Computed values

[transition-state theory on r²SCAN+rVV10] amorphous hydrogenated carbon (a-C:H) containing 36 at.% hydrogen (C96H54 model), reaction C-C + HBr → C-Br + H-C of one molecule with one C-C bond, at one 1.58 Å bond picked for a low transition state, with the attacked C bonded to 4 C, and the leaving C to 1 H and 2 C at angles of 110° and 125° to the bond (remark: not checked against measurements; the glass is a bond-switching model; a higher saddle may lie on the way; no tunnelling or back reaction): log10 of the rate per bond in s⁻¹ (in equilibrium with the gas at 1 bar, 400 °C) = -2.0, log10 of the rate per bond in s⁻¹ (in equilibrium with the gas at 1 bar, 900 °C) = 2.6